Computed values

HSE06+D3 predicts that SiH3Br (space group Cmc21) (at 4 GPa) has a first-shell Br bond distance (max.) of 2.239 angstrom and a relative volume change of -25.48 %.
HSE06+D3 predicts that IBr3 (space group P-1) (at 1 GPa) has a first-shell Br bond distance (max.) of 3.490 angstrom and a relative volume change of -12.28 %.
r2SCAN+D3(BJ) gives I2Br (space group C2) (+3% uniaxial strain along [010]) a first-shell Br bond distance (max.) of 2.763 angstrom.
r²SCAN predicts that PbCs2BrI3 (space group Immm) ((001) plane strained biaxially by +0.8%) has a first-shell Br bond distance (max.) of 2.991 angstrom and a strain perpendicular to the (001) plane of -0.350 %.
r²SCAN predicts that orthorhombic cesium lead bromide (-0.8% strain applied along the [001] axis) has a first-shell Br bond distance (max.) of 3.235 angstrom and an average transverse strain of 0.249 %.
HSE06+D3 predicts that H5NBr2 (space group Imm2) (pressurized to 2 GPa) has a first-shell Br bond distance (max.) of 2.041 angstrom and a relative volume change of -11.23 %.
r²SCAN gives NaK2RbBr4 (space group P2/m) ((001) plane strained biaxially by +1.5%) a first-shell Br bond distance (max.) of 3.427 angstrom and a strain perpendicular to the (001) plane of -1.568 %.
HSE06+D3 gives SBr (space group Aea2) a first-shell Br bond distance (max.) of 2.231 angstrom.